Calculations on trigonal silver dicyanamide [P3121] (under uniaxial strain of +2% in the [1-100] direction) with r²SCAN (remark: without LO-TO splitting) yield a top zone-centre optical mode of 2389 1/cm.